Compound; Space group; Method; Result
Al1 Cr3 Se8 Zn2; R-3m; r2SCAN; "antiferromagnetic ordering temperature 106 K; magnetic transition temperature from mean-field theory (MFT) 182 K; Θ_CW 131 K; energy span of the magnon dispersion 51 meV; fastest spin-wave speed 4.0 km/s"
Ba3 O8 Ta2; R-3m; r2SCAN; "average QTAIM charge of Ba 1.64 e; average QTAIM charge of Ta 2.75 e; average QTAIM charge of O -1.30 e"